{"formula": "MgZn3Se4", "sg": "P-43m", "case": "W interstitial (W_{i}), alloy with an ordered atomic arrangement", "xc": "DD-RSH-CAM", "remark": "a lower state may be missing; this method missed its lab check", "maximum stable charge state [e]": 3, "lowest stable defect charge state [e]": -1}
{"formula": "CHOH adsorbed on Rh(111) precovered with 1.9 (EtCp) per nm²", "case": "1.57 nm² cell", "xc": "RPBE//rev-vdW-DF2", "remark": "the same calculation in rev-vdW-DF2 missed its lab check on clean surfaces", "E_f [CH4(g)/H2O(g)/H2(g) reference] [eV]": 1.80}
{"formula": "GaN", "case": "Ca-Al pair (CaGa–AlGa), charge 0, spin 1/2, about C1 symmetry, nucleus: Ga with 4 N at 1.93 to 1.96 Å, 1.96 Å from the atom with the most spin", "xc": "DD-PBE0 on HSE06 geometries", "remark": "the isotropic part lacks core polarization", "A_iso(⁶⁹Ga) [MHz]": -91.7, "⁶⁹Ga anisotropic hyperfine parameter b (A∥ = a + 2b) [MHz]": 1.78}
{"formula": "non-crystalline In–Ga–Zn oxide with [In]:[Ga]:[Zn] = 5:1:6", "case": "Zn atom (neighbours O at 1.97, 1.98 and 1.98 Å; H at 1.59 Å; nearest metal Zn at 2.84 Å; 1.59 Å from the defect) at an O vacancy with one H 2.5 Å away (charge -1; as H on metal; the missing O was bonded to 2 In and 2 Zn; the metals nearest to the vacant site are In at 1.6 Å, In at 1.9 Å, In at 2.5 Å, Zn at 2.5 Å and Zn at 2.8 Å)", "xc": "r2SCAN ΔSCF", "remark": "not checked against measurements; a learned potential made the glass; it may ionize in a larger cell; metals trap two of the electrons, and in HSE06 such forms are almost never as stable as charge +1; includes a lasting rearrangement of the glass; without the cell's charged background, about 0.2 eV higher per unit of positive charge", "Zn 2p core-level shift (CLS) from the mean Zn binding energy in the pristine film [eV]": -0.06}
{"formula": "isolated slab with 6 metal-atom layers built from bulk P21/c HfO2 in the (-111) orientation", "case": "with 2 H2O taken up on each face, doped with 1 Ti for Hf per 44 Å² cell, dopants in the middle layers", "xc": "LDA on r2SCAN+rVV10 geometries", "remark": "not checked against measurements; sensitive to the arrangement of H", "magnitude of the dopant-induced change in the vacuum potential step across the slab [eV]": 0.10}
{"formula": "freestanding ZrO2 membrane with (111) faces and 6 cation layers, derived from the polar oIII polymorph (Pca2_1)", "case": "polar axis c, with 1 × (OH⁻ added on the positive face and H⁺ added on the negative face), doped with 1 Ge for Zr per 46 Å² cell, dopants in the outermost cation layer at the polarization's positive face", "xc": "one-shot HSE06 on r2SCAN+rVV10 orbitals and geometries", "remark": "the same calculation in r2SCAN+rVV10 missed its lab check", "Ge segregation energy relative to the film centre, negative when favourable [eV per Ge]": -0.642}
{"formula": "TiC", "sg": "Fm-3m", "case": "Be migration by the vacancy mechanism, on C's site, paired with a vacancy of C", "xc": "RPBE on r2SCAN geometries", "remark": "not checked against measurements", "solute–vacancy binding energy (positive = attractive) [eV]": 0.31}
{"formula": "bare cubic TaN(100), distorted", "case": "C atom (bonded to 2 H and 2 C) of intact adsorbed EtCOOH, coverage 0.65 per nm²", "xc": "r2SCAN+rVV10", "remark": "the thin slab distorts; the surface is metastable, as it has a lower form; at best metastable, as a reacted form is lower", "interatomic distance between bonded C and H atoms [angstrom]": 1.09, "shortest C-C bond distance [angstrom]": 1.51, "longest C-C bond distance [angstrom]": 1.52, "vertical distance above the highest heavy atom of the adsorbate-free surface [angstrom]": 2.8}
{"formula": "monoclinic ZrO2", "sg": "P21/c", "case": "Cl-Ca pair (ClO–CaZr), charge -2, spin 1/2, on the O site with 3 Zr at a mean 2.09 Å, about C1 symmetry, nucleus: Zr with 6 O at 2.05 to 2.29 Å and 1 Cl at 2.47 Å, with the most spin", "xc": "PBEsol on HSE06 geometries", "remark": "hardly checked against measurements for such a metal; much of the isotropic part may be the PAW potential's error; the isotropic part is numerically unsure by about 3 MHz; the orbital term is left out, and may be large; the isotropic part lacks core polarization", "isotropic hyperfine parameter a for zirconium-91 [MHz]": 29.1}
{"formula": "amorphous Si28B6P4O75 (BPSG, 3 B : 2 P : 14 Si)", "case": "reaction Si-O + HCl → Si-Cl + H-O of one molecule with one Si-O bond, attack on Si bonded to 4 O, cleaving one typical 1.61 Å bond to O that bridges 2 Si at 147°", "xc": "PBE0-D3(BJ) on r2SCAN+rVV10 geometries", "remark": "the glass is a bond-switching model", "calculated band gap at Γ of the host cell before the molecule is added [eV]": 7.63, "calculated Γ-point band gap of the supercell in the pre-reaction complex [eV]": 7.72, "calculated Γ-point band gap of the product supercell [eV]": 7.58}
{"formula": "Mg3CdTe4", "sg": "P-43m", "case": "Bi at the Cd position (BiCd), alloy with an ordered atomic arrangement", "xc": "r2SCAN+rVV10", "number of unpaired spins in charge state +1": 0.0, "number of unpaired spins in charge state 0": 1, "number of unpaired spins in charge state -1": 0.0, "local magnetic moment on the Bi atom in charge state 0, within its PAW sphere [μ_B]": 0.46}
{"formula": "exchange reaction B(CH2CH3)(CH3)2(g) + Zn(C2H5)2(g) → B(CH2CH3)2(CH3)(g) + Zn(C2H5)(CH3)(g)", "xc": "PBE0-D3(BJ)//ωB97X-D3(BJ)", "remark": "not checked against measurements", "ΔH_rxn at 298 K [kJ/mol]": -11.3}
{"formula": "amorphous In-Zn oxide (In:Zn = 1:3)", "case": "O atom (bonded to 3 In and 1 Zn at 2.10 to 2.26 Å), defect-free, quenched sample 5", "xc": "HSE06 on r2SCAN geometries", "remark": "such values missed their lab check; a learned potential made the glass", "¹⁷O quadrupole coupling constant (C_Q) [MHz]": -2.14}
{"formula": "stack of two identically oriented GaSe monolayers with a lateral offset midway between those of AbbA BccB and AbbA CaaC", "case": "-2% in-plane biaxial strain, sites labeled bottom to top, uppercase for anions and lowercase for cations", "xc": "rev-vdW-DF2", "remark": "not checked against measurements; sensitive to the choice of valence shells", "relative energy with respect to AbbA BccB stacking [meV per unit cell]": 12.82, "distance from the top atomic plane of the lower layer to the bottom atomic plane of the upper layer [angstrom]": 3.364}
{"formula": "bare (0001)-oriented rhenium surface", "case": "C atom (in C3H9Si; bonded to 3 H and Si; one of 2 alike) of the adsorbed product of the step SiMe3(NMe2) → SiMe3* + NMe2*, surface coverage 0.95 nm⁻²", "xc": "r2SCAN ΔSCF on r2SCAN+rVV10 geometries", "remark": "not checked against measurements; the product may have lower forms", "core-level C 1s binding-energy shift (relative to C bonded to 3 H and Si in gaseous SiMe3(NMe2), after adding the adsorbate-free surface's work function) [eV]": -0.94, "C 1s BE shift (initial-state only, adsorbate-free surface WF added, vs. C bound to 3 H and Si in TMSDMA gas) [eV]": 1.49, "final-state term of ΔE_B(C 1s) relative to C bonded to 3 H and Si in gaseous (CH3)3SiN(CH3)2 (adsorbate-free work function φ added to the surface E_B) [eV]": -2.43}
{"formula": "reaction MoCp2Cl2* → MoCp2Cl* + Cl* on Mo(110) precovered with 5.7 CH3 per nm²", "case": "slab area 1.75 × 10⁻¹⁴ cm² per cell", "xc": "optB88-vdW//rev-vdW-DF2", "remark": "the same calculation in rev-vdW-DF2 missed its lab check on clean surfaces' barriers; an adsorbed state may be short-lived", "activation barrier relative to the adsorbed reactant [eV]": 0.50}